{"compound": "ordered AgCl₀.₅I₀.₂₅Br₀.₂₅", "space_group": "Aem2", "method": "GFN1-xTB (tight binding)", "Voigt–Reuss–Hill shear modulus [GPa]": 6.21, "VRH Young's modulus [GPa]": 17.69, "ω_max(Γ) of the simulation cell [cm^-1]": 211.0, "energy relative to the I4̄ ordering [meV/atom]": 3.573, "Hill-averaged Poisson ratio": 0.424, "longitudinal sound velocity vl (polycrystalline) [km s⁻¹]": 3.131}
{"compound": "TlOCl", "space_group": "Pmmn", "method": "DFT-LDA", "Voigt–Reuss–Hill shear modulus [GPa]": 18.33, "VRH Young's modulus [GPa]": 47.36, "Hill-averaged Poisson ratio": 0.292}